| Formula | Space group | Method | Result |
|---|---|---|---|
| CdSb6S8I4 | P-1 | r2SCAN+rVV10 | band center ε_3p − E_VBM of occupied S states -2.61 eV; per-atom electron population of the occupied I(5p) states 5.3; band center ε_5p − E_VBM of occupied I states -1.48 eV |
| Cs3Sr2US6 | C2/m | r2SCAN+rVV10 | band center ε_3p − E_VBM of occupied S states -1.62 eV |
| Rb4Zr6BCl18 | C2/m | r2SCAN+rVV10 | band center ε_3p − E_VBM of occupied Cl states -4.19 eV |
| KAgThCl6 | P-31c | r2SCAN+rVV10 | band center ε_5f − E_VBM of occupied Th states -1.96 eV; per-atom electron population of the occupied Cl(3p) states 5.4; band center ε_3p − E_VBM of occupied Cl states -2.33 eV |
| Mg2InCr3S8 | R-3m | r2SCAN | band center ε_3p − E_VBM of occupied S states -2.43 eV |
| Ba3InAs3 | Pnma | r2SCAN+rVV10 | band center ε_4s − E_VBM of occupied As states -9.48 eV; per-atom electron population of the occupied As(4p) states 4.5; band center ε_4p − E_VBM of occupied As states -1.31 eV |
| alpha-CdIn2Se4 | - | r2SCAN+rVV10 | band center ε_4p − E_VBM of occupied Se states -1.92 eV |
| KLiSnSe2 | C2/m | r2SCAN+rVV10 | band center ε_4p − E_VBM of occupied Se states -1.92 eV |
| Rb2SrThSe4 | P2/m | r2SCAN+rVV10 | band center ε_4p − E_VBM of occupied Se states -1.18 eV |
| Ag2AuNpCl8 | P-1 | r2SCAN+U | band center ε_5f − E_VBM of occupied Np states -1.92 eV; per-atom electron population of the occupied Cl(3p) states 5.4; band center ε_3p − E_VBM of occupied Cl states -2.99 eV |
| Pb2ScUS6 | P21/c | r2SCAN | band center ε_5f − E_VBM of occupied U states -0.85 eV; per-atom electron population of the occupied S(3p) states 4.6; band center ε_3p − E_VBM of occupied S states -1.97 eV |
| Li2AgPaS4 | P2/m | r2SCAN | band center ε_3p − E_VBM of occupied S states -3.00 eV |